According to B3LYP-D4/C-PCM with no outer waters, the aqueous [Ni(SO4)2(H2O)4]²⁻ ion (octahedral, triplet, ligand bound by 2 sulfuryl O; ligand, in any protonation state: sulfate) has a bond length from Ni to the ligand's sulfuryl O of 2.081 Å, a shortest bond length from Ni to water of 2.101 Å and a longest bond length from Ni to water of 2.108 Å.